Simulation summary

[HSE] La5Ga2Sn (space group I4/mcm), neutral H interstitial defect (H_i), 32 atoms per supercell: DOS near EF (about ±0.4 eV) = 0.726 states/eV per atom
[GGA-PBEsol] Ag2AsSe3 (space group Imm2), (100) slab, 9.1 Å thick film: surface formation energy = 0.2 J m⁻²
[HSE] ordered Cd0.5Hg0.5Te (space group Pnma): calculated band gap = 1.0 eV
[HSE12] Co4AgSe8 (space group F-43m), (001) slab, 14.9 Å thick film (remark: doubtful: it includes the strain energy of another functional's geometry): surface formation energy = 0.4 J m⁻²
[r²SCAN] LaYO3 (space group P-6m2), neutral La-site vacancy (VLa), 45 atoms per supercell: calculated largest gap near EF = 2.653 eV, calculated HOMO-LUMO gap = 0.000 eV
[WC] TaRh2 (space group Cmcm): DOS near EF (about ±0.2 eV) = 0.664 states/eV per atom
[HISS] PdFe2Cu2Ni2 (space group P-1): DOS near EF (about ±0.4 eV) = 0.257 states/eV per atom, spin polarization P close to the Fermi level = -22.79 %, largest on-site spin moment = 3.414 Bohr magnetons
[MACE-MPA-0 (machine-learned potential)] Ba2IrBiO6 (space group P-1): modulus of rigidity (Hill average) = 23.30 GPa, VRH-averaged elastic modulus E = 65.59 GPa, isotropic Poisson ratio (VRH) = 0.408, longitudinal wave speed cL in a polycrystal = 4.292 km/s, polycrystalline shear wave velocity = 1.695 km/s, elastic-constant Debye temperature TD = 227.9 K
[r²SCAN+D3(BJ)-ATM+SOC] InGaSTe (space group R3m), nanosheet, 3 layers thick (remark: doubtful): E_vac − E_CBM = 5.4 eV
[r²SCAN] CaLa2Si2 (space group P4/mbm), neutral Si-site vacancy (VSi), 30 atoms per supercell: mean outward relaxation of the nearest neighbours around the defect = -0.088 angstrom, maximum atomic displacement in the host lattice = 0.139 angstrom
[r²SCAN] BeCu2Br4 (space group I-42m): unit-cell edge length a = 5.669 angstrom, cell length c = 10.37 angstrom
[r²SCAN+rVV10] MgC2 (space group P42/mnm), Au replacing Mg (AuMg), 1-in-16 replacement: calculated HOMO-LUMO gap = 0.598 eV